{"compound": "tetragonal C2SiW", "space_group": "No. 115", "method": "GGA-PBEsol", "resistivity times mean free path, ρλ (mean over directions) [10⁻¹⁶ Ω m²]": 7.461, "resistivity times mean free path, ρλ (in the basal plane) [10⁻¹⁶ Ω m²]": 7.018, "resistivity times mean free path, ρλ (along c) [10⁻¹⁶ Ω m²]": 8.538, "Poisson's ratio (Hill average)": 0.352, "longitudinal speed of sound in a polycrystal [km/s]": 6.176, "transverse speed of sound in a polycrystal [km/s]": 2.955}